- InSb (F-43m) with Bi on 6.25% of the Sb sites (9.0×10²⁰ cm⁻³), periodic array of neutral dopants, at the undoped r2SCAN+rVV10 lattice, no spin-orbit coupling: LAK on r²SCAN geometries (remark: not checked against measurements) conduction electron group velocity as a fraction of the undoped band's at the filling level for one electron per dopant atom, corrected for folding by the dopant superlattice 1.01, retained spectral weight (unfolded conduction band, at the level for 1 electron/dopant) 98 %, Bi contribution to the conduction band at the energy reached by filling it with one electron per dopant 3.3 %, projection of the pristine host conduction band onto the atom the dopant replaces, at the Fermi energy assuming one electron per dopant 3.1 %
- As-doped InGaZnO4 (R3m, 11.1% of Zn sites substituted, 1.4×10²¹ cm⁻³), crystal with separate Ga and Zn layers, periodic neutral impurities, cell held at the host r2SCAN lattice, point group 1 at the dopant, SOC neglected: DFT-r2SCAN (remark: not checked against measurements; another form is close in energy, and other methods may prefer it) band velocity at EF normalised to the undoped value after correction for band folding by the dopant array 0.94, unfolded spectral weight at the Fermi level 87 %, projection of the band onto As atoms at the Fermi surface 1.6 %, pre-doping band weight on the replaced atom at EF 0.8 %
- In2O3 (space group Ia-3) with 6.25% of the In atoms replaced by B (1.9×10²¹ cm⁻³), periodic supercell, dopant charge state q = 0, site next to 6 O, undoped r2SCAN cell parameters, site point group 1, SOC not included: TASK on r²SCAN geometries (remark: not checked against measurements; another form is close in energy, and other methods may prefer it) conduction electron group velocity as a fraction of the undoped band's at the filling level for one electron per dopant atom, corrected for folding by the dopant superlattice 0.97, retained spectral weight (unfolded conduction band, at the level for 1 electron/dopant) 87 %, B contribution to the conduction band at the energy reached by filling it with one electron per dopant 0.5 %, projection of the pristine host conduction band onto the atom the dopant replaces, at the Fermi energy assuming one electron per dopant 3.3 %
- F-43m BP containing 6.7×10²⁰ cm⁻³ of C_P defects (1.56% of P sites), without spin-orbit coupling, periodic arrangement of neutral dopant atoms, undoped bulk r2SCAN cell dimensions: DFT-r2SCAN (remark: not checked against measurements) band velocity at EF normalised to the undoped value after correction for band folding by the dopant array 0.99, unfolded spectral weight at the Fermi level 98 %, projection of the band onto C atoms at the Fermi surface 1.5 %, pre-doping band weight on the replaced atom at EF 0.9 %
- Zn2SnO4 (P4122):Ge_Sn 25%, 3.1×10²¹ cm⁻³, without spin-orbit coupling, periodic arrangement of neutral dopant atoms, undoped bulk r2SCAN cell dimensions: DFT-r2SCAN (remark: not checked against measurements) conduction electron group velocity as a fraction of the undoped band's at the filling level for one electron per dopant atom, corrected for folding by the dopant superlattice 1, retained spectral weight (unfolded conduction band, at the level for 1 electron/dopant) 98 %, Ge contribution to the conduction band at the energy reached by filling it with one electron per dopant 4.9 %, projection of the pristine host conduction band onto the atom the dopant replaces, at the Fermi energy assuming one electron per dopant 5.5 %
- Zn2SnO4 (P4122) with a 3.12% Mo fraction on the Zn sublattice (7.7×10²⁰ cm⁻³), neutral impurity under periodic boundary conditions, site surrounded by 6 O, cell held at the undoped r2SCAN lattice, without spin-orbit coupling: TASK on r²SCAN geometries (remark: not checked against measurements) band velocity at EF normalised to the undoped value after correction for band folding by the dopant array 0.98, unfolded spectral weight at the Fermi level 99 %, projection of the band onto Mo atoms at the Fermi surface 0.7 %, pre-doping band weight on the replaced atom at EF 0.5 %
- cubic ZnS (F-43m) containing 8.0×10²⁰ cm⁻³ substitutional In on Zn sites (3.12% site fraction), without spin-orbit coupling, periodic arrangement of neutral dopant atoms, undoped bulk r2SCAN cell dimensions: TASK on r²SCAN geometries (remark: not checked against measurements) conduction electron group velocity as a fraction of the undoped band's at the filling level for one electron per dopant atom, corrected for folding by the dopant superlattice 0.98, retained spectral weight (unfolded conduction band, at the level for 1 electron/dopant) 84 %, In contribution to the conduction band at the energy reached by filling it with one electron per dopant 0.9 %, projection of the pristine host conduction band onto the atom the dopant replaces, at the Fermi energy assuming one electron per dopant 1.4 %
- F-43m GaAs containing 3.4×10²⁰ cm⁻³ of B_Ga defects (1.56% of Ga sites), without spin-orbit coupling, periodic arrangement of neutral dopant atoms, undoped bulk r2SCAN cell dimensions: TASK on r²SCAN geometries (remark: not checked against measurements) conduction electron group velocity as a fraction of the undoped band's at the filling level for one electron per dopant atom, corrected for folding by the dopant superlattice 1, retained spectral weight (unfolded conduction band, at the level for 1 electron/dopant) 97 %, B contribution to the conduction band at the energy reached by filling it with one electron per dopant 3.5 %, projection of the pristine host conduction band onto the atom the dopant replaces, at the Fermi energy assuming one electron per dopant 1.0 %
- F-43m ZnSe containing 3.4×10²⁰ cm⁻³ of Br_Se defects (1.56% of Se sites), without spin-orbit coupling, periodic arrangement of neutral dopant atoms, undoped bulk r2SCAN cell dimensions: TASK on r²SCAN geometries (remark: not checked against measurements) band velocity at EF normalised to the undoped value after correction for band folding by the dopant array 0.99, unfolded spectral weight at the Fermi level 98 %, projection of the band onto Br atoms at the Fermi surface 1.0 %, pre-doping band weight on the replaced atom at EF 0.8 %
- 2H-MoTe2 (P63/mmc) containing 1.6×10²¹ cm⁻³ substitutional N_Te defects (6.25% of Te sites), layered bulk crystal, periodic neutral dopants, pristine r2SCAN+rVV10 cell, no SOC: LAK on r²SCAN+rVV10 geometries (remark: not checked against measurements) normalized valence-band group velocity (to the undoped band), corrected for dopant-superlattice folding, at the one-hole-per-dopant level 0.90, unfolded VB spectral weight retention at the one-hole-per-dopant level 59 %, N character of the VB at the one-hole-per-dopant Fermi level 0.4 %, valence-band character on the replaced host atom in the undoped crystal at the one-hole-per-dopant Fermi level 1.1 %
- V-substituted 2H-WSe2 (P63/mmc, 12.5% of the W sublattice, 2.0×10²¹ dopants/cm³), layered bulk crystal, periodic neutral dopants, pristine r2SCAN+rVV10 cell, no SOC: LAK on r²SCAN+rVV10 geometries (remark: not checked against measurements; the band is ill-defined at some k-points; the mass is rough, as the band is strongly mixed) band velocity at EF normalised to the undoped value after correction for band folding by the dopant array 0.93
- ZnO (space group P6_3mc) doped with 5.9×10²⁰ cm⁻³ of Pb replacing 1.39% of the Zn atoms, without spin-orbit coupling, periodic arrangement of neutral dopant atoms, undoped bulk r2SCAN cell dimensions: TASK on r²SCAN geometries (remark: not checked against measurements) conduction electron group velocity as a fraction of the undoped band's at the filling level for one electron per dopant atom, corrected for folding by the dopant superlattice 0.95, retained spectral weight (unfolded conduction band, at the level for 1 electron/dopant) 90 %, Pb contribution to the conduction band at the energy reached by filling it with one electron per dopant 1.7 %, projection of the pristine host conduction band onto the atom the dopant replaces, at the Fermi energy assuming one electron per dopant 0.7 %
- β-Ga2O3 (C2/m) with Ti on 1.67% of the Ga sites (6.3×10²⁰ cm⁻³), periodic array of neutral dopants, site beside 6 O, at the undoped r2SCAN lattice, no spin-orbit coupling: LAK on r²SCAN geometries (remark: not checked against measurements; dopant states pin the Fermi level, so the carrier count is an estimate) conduction electron group velocity as a fraction of the undoped band's at the filling level for one electron per dopant atom, corrected for folding by the dopant superlattice 0.98, retained spectral weight (unfolded conduction band, at the level for 1 electron/dopant) 98 %, Ti contribution to the conduction band at the energy reached by filling it with one electron per dopant 0.6 %, projection of the pristine host conduction band onto the atom the dopant replaces, at the Fermi energy assuming one electron per dopant 0.9 %
- Tl-substituted R3m InGaZnO4 (Zn-site fraction 6.25%, dopant density 7.7×10²⁰ cm⁻³), host crystal with unmixed Ga and Zn layers at its undoped r2SCAN lattice constants, regularly spaced neutral dopants, without spin-orbit effects: DFT-r2SCAN (remark: not checked against measurements; the mass is rough, as the band is strongly mixed) band velocity at EF normalised to the undoped value after correction for band folding by the dopant array 0.90
- Zr-substituted cubic SrTiO3 (Pm-3m) ([Zr] = 2.1×10²¹ cm⁻³, 12.5% of Ti sites), without spin-orbit coupling, periodic arrangement of neutral dopant atoms, undoped bulk r2SCAN cell dimensions: HSE06 on r²SCAN geometries (remark: not checked against measurements; forms that distort the whole host were lower) conduction electron group velocity as a fraction of the undoped band's at the filling level for one electron per dopant atom, corrected for folding by the dopant superlattice 1.05, retained spectral weight (unfolded conduction band, at the level for 1 electron/dopant) 91 %, Zr contribution to the conduction band at the energy reached by filling it with one electron per dopant 4.9 %, projection of the pristine host conduction band onto the atom the dopant replaces, at the Fermi energy assuming one electron per dopant 12 %
- Zn2SnO4 (P4122):Cl_O 6.25%, 3.1×10²¹ cm⁻³, periodic array of neutral dopants, site beside 3 Zn and 1 Sn, at the undoped r2SCAN lattice, no spin-orbit coupling: TASK on r²SCAN geometries (remark: not checked against measurements) band velocity at EF normalised to the undoped value after correction for band folding by the dopant array 0.95, unfolded spectral weight at the Fermi level 87 %, projection of the band onto Cl atoms at the Fermi surface 4.0 %, pre-doping band weight on the replaced atom at EF 3.4 %
- As-doped ZnSe (F-43m, 6.25% of Se sites substituted, 1.4×10²¹ cm⁻³), without spin-orbit coupling, periodic arrangement of neutral dopant atoms, undoped bulk r2SCAN cell dimensions: HSE06 on r²SCAN geometries (remark: not checked against measurements; the mass is rough, as the band is strongly mixed) band velocity at EF normalised to the undoped value after correction for band folding by the dopant array 1.04
- 4H-SiC (P63mc) with Mg on 2.78% of the Si sites (1.3×10²¹ cm⁻³), periodic array of neutral dopants, site beside 4 C (quasi-cubic), at the undoped r2SCAN lattice, site symmetry 3m, no spin-orbit coupling: HSE06 on r²SCAN geometries (remark: not checked against measurements; another form is close in energy, and other methods may prefer it) normalized valence-band group velocity (to the undoped band), corrected for dopant-superlattice folding, at the one-hole-per-dopant level 0.85, unfolded VB spectral weight retention at the one-hole-per-dopant level 70 %, Mg character of the VB at the one-hole-per-dopant Fermi level 1.3 %, valence-band character on the replaced host atom in the undoped crystal at the one-hole-per-dopant Fermi level 0.8 %
- F-43m InSb containing 9.0×10²⁰ cm⁻³ of Be_In defects (6.25% of In sites), periodic impurity array (q = 0), undoped r2SCAN+rVV10 latt. params., w/o SOC: HSE06 on r²SCAN geometries (remark: not checked against measurements) band velocity at EF normalised to the undoped value after correction for band folding by the dopant array 0.98, unfolded spectral weight at the Fermi level 97 %, projection of the band onto Be atoms at the Fermi surface 0.8 %, pre-doping band weight on the replaced atom at EF 1.3 %
- F-43m ZnSe containing 6.9×10²⁰ cm⁻³ of Br_Se defects (3.12% of Se sites), without spin-orbit coupling, periodic arrangement of neutral dopant atoms, undoped bulk r2SCAN cell dimensions: HSE06 on r²SCAN geometries (remark: not checked against measurements) band velocity at EF normalised to the undoped value after correction for band folding by the dopant array 1, unfolded spectral weight at the Fermi level 97 %, projection of the band onto Br atoms at the Fermi surface 2.0 %, pre-doping band weight on the replaced atom at EF 1.8 %
- F-43m GaAs containing 3.4×10²⁰ cm⁻³ of Hg_Ga defects (1.56% of Ga sites), without spin-orbit coupling, periodic arrangement of neutral dopant atoms, undoped bulk r2SCAN cell dimensions: LAK on r²SCAN geometries (remark: not checked against measurements) band velocity at EF normalised to the undoped value after correction for band folding by the dopant array 0.89, unfolded spectral weight at the Fermi level 72 %, projection of the band onto Hg atoms at the Fermi surface 6.1 %, pre-doping band weight on the replaced atom at EF 0.4 %
- Si3Ge (P-4m2) with P on 1.04% of the Si sites (3.8×10²⁰ cm⁻³), ordered alloy, periodic array of neutral dopants, site beside 4 Si, at the undoped r2SCAN lattice, site symmetry -42m, no spin-orbit coupling: HSE06 on r²SCAN geometries (remark: not checked against measurements; another form is close in energy, and other methods may prefer it) band velocity at EF normalised to the undoped value after correction for band folding by the dopant array 1.01, unfolded spectral weight at the Fermi level 99 %, projection of the band onto P atoms at the Fermi surface 0.9 %, pre-doping band weight on the replaced atom at EF 0.3 %
- hexagonal GaN (P63mc) with Hg substituting for 2.78% of the Ga atoms (1.2×10²¹ cm⁻³), without spin-orbit coupling, periodic arrangement of neutral dopant atoms, undoped bulk r2SCAN cell dimensions: HSE06 on r²SCAN geometries (remark: not checked against measurements) normalized valence-band group velocity (to the undoped band), corrected for dopant-superlattice folding, at the one-hole-per-dopant level 0.91, unfolded VB spectral weight retention at the one-hole-per-dopant level 69 %, Hg character of the VB at the one-hole-per-dopant Fermi level 3.5 %, valence-band character on the replaced host atom in the undoped crystal at the one-hole-per-dopant Fermi level 0.6 %
- BAs (F-43m) with Be on 1.56% of the B sites (5.7×10²⁰ cm⁻³), periodic array of neutral dopants, at the undoped r2SCAN lattice, no spin-orbit coupling: DFT-r2SCAN (remark: not checked against measurements) band velocity at EF normalised to the undoped value after correction for band folding by the dopant array 0.98, unfolded spectral weight at the Fermi level 94 %, projection of the band onto Be atoms at the Fermi surface 1.9 %, pre-doping band weight on the replaced atom at EF 0.7 %
- wurtzite CdSe, space group P6₃mc (No. 186), doped with Cl at 1.39% of the Se sites (2.4×10^20 cm^-3), periodic impurity array (q = 0), undoped r2SCAN+rVV10 latt. params., w/o SOC: DFT-r2SCAN (remark: not checked against measurements) band velocity at EF normalised to the undoped value after correction for band folding by the dopant array 0.99, unfolded spectral weight at the Fermi level 98 %, projection of the band onto Cl atoms at the Fermi surface 0.7 %, pre-doping band weight on the replaced atom at EF 0.7 %
- Zn2SnO4 (P4122) with a 6.25% Mo fraction on the Sn sublattice (7.7×10²⁰ cm⁻³), without spin-orbit coupling, periodic arrangement of neutral dopant atoms, undoped bulk r2SCAN cell dimensions: DFT-r2SCAN (remark: not checked against measurements) conduction electron group velocity as a fraction of the undoped band's at the filling level for one electron per dopant atom, corrected for folding by the dopant superlattice 0.98, retained spectral weight (unfolded conduction band, at the level for 1 electron/dopant) 97 %, Mo contribution to the conduction band at the energy reached by filling it with one electron per dopant 0.9 %, projection of the pristine host conduction band onto the atom the dopant replaces, at the Fermi energy assuming one electron per dopant 1.3 %
- C-substituted cubic BN (F-43m) ([C] = 2.7×10²¹ cm⁻³, 3.12% of N sites), periodic doping, neutral charge state, lattice vectors held at pristine r2SCAN values, -43m symmetry at the dopant, SOC off: HSE06 on r²SCAN geometries (remark: not checked against measurements; another form is close in energy, and other methods may prefer it; the mass is rough, as the band is strongly mixed) band velocity at EF normalised to the undoped value after correction for band folding by the dopant array 0.94
- F-43m GaSb containing 2.7×10²⁰ cm⁻³ of C_Ga defects (1.56% of Ga sites), periodic impurity array (q = 0), undoped r2SCAN+rVV10 latt. params., w/o SOC: LAK on r²SCAN geometries (remark: not checked against measurements) conduction electron group velocity as a fraction of the undoped band's at the filling level for one electron per dopant atom, corrected for folding by the dopant superlattice 0.85, retained spectral weight (unfolded conduction band, at the level for 1 electron/dopant) 85 %, C contribution to the conduction band at the energy reached by filling it with one electron per dopant 2.1 %, projection of the pristine host conduction band onto the atom the dopant replaces, at the Fermi energy assuming one electron per dopant 0.8 %
- AlAs (F-43m) with Ge on 3.12% of the As sites (6.8×10²⁰ cm⁻³), periodic array of neutral dopants, at the undoped r2SCAN lattice, no spin-orbit coupling: HSE06 on r²SCAN geometries (remark: not checked against measurements; the mass is rough, as the band is strongly mixed) band velocity at EF normalised to the undoped value after correction for band folding by the dopant array 1.02
- GaSb (F-43m) with Zn on 6.25% of the Ga sites (1.1×10²¹ cm⁻³), periodic array of neutral dopants, at the undoped r2SCAN+rVV10 lattice, no spin-orbit coupling: TASK on r²SCAN geometries (remark: not checked against measurements) band velocity at EF normalised to the undoped value after correction for band folding by the dopant array 1, unfolded spectral weight at the Fermi level 93 %, projection of the band onto Zn atoms at the Fermi surface 2.7 %, pre-doping band weight on the replaced atom at EF 1.5 %
- Be-doped BP (F-43m, 3.12% of B sites substituted, 1.3×10²¹ cm⁻³), without spin-orbit coupling, periodic arrangement of neutral dopant atoms, undoped bulk r2SCAN cell dimensions: LAK on r²SCAN geometries (remark: not checked against measurements) band velocity at EF normalised to the undoped value after correction for band folding by the dopant array 0.98, unfolded spectral weight at the Fermi level 89 %, projection of the band onto Be atoms at the Fermi surface 3.9 %, pre-doping band weight on the replaced atom at EF 1.4 %
- F-43m AlSb containing 2.7×10²⁰ cm⁻³ of Ge_Al defects (1.56% of Al sites), periodic impurity array (q = 0), undoped r2SCAN+rVV10 latt. params., w/o SOC: LAK on r²SCAN geometries (remark: not checked against measurements) conduction electron group velocity as a fraction of the undoped band's at the filling level for one electron per dopant atom, corrected for folding by the dopant superlattice 0.98, retained spectral weight (unfolded conduction band, at the level for 1 electron/dopant) 90 %, Ge contribution to the conduction band at the energy reached by filling it with one electron per dopant 2.2 %, projection of the pristine host conduction band onto the atom the dopant replaces, at the Fermi energy assuming one electron per dopant 0.7 %